First-principles data

[r²SCAN ΔSCF on r²SCAN+rVV10 geometries] bare β-Ga2O3 (010) surface, O atom (bonded to C, and to Ga of the surface; O-C 1.25 Å, O-surface Ga 1.98 Å) of intact adsorbed Mo(CO)6, 0.73 nm⁻² coverage (remark: not checked against measurements; the surface is metastable, as it has a lower form): ΔEB(O 1s) vs. O bonded to C in gas-phase molybdenum hexacarbonyl = -1.63 eV, initial-state part of the O 1s shift (relative to O bonded to C in gaseous hexacarbonylmolybdenum) = -0.63 eV, final-state (screening) part of the O 1s shift (relative to O bonded to C in gaseous hexacarbonylmolybdenum) = -1.00 eV
[r²SCAN ΔSCF on HSE06 geometries] amorphous HfO2 on an amorphous SiO2 substrate, added O atom (bonded to 1 Si at 1.62 Å and 1 Hf at 1.97 Å with an angle of 149°; 0.7 Å into the amorphous SiO2 from the interface) at interstitial O (charge 0; 0.7 Å into the amorphous SiO2 from the interface) in a stack (remark: atoms' shifts narrowly missed their lab check; one small model of the interface; includes a wider rearrangement of the stack; atoms move off their sites; includes this model's interface dipole): O 1s CLS vs. mean BE inside defect-free a-HfO2 = 0.62 eV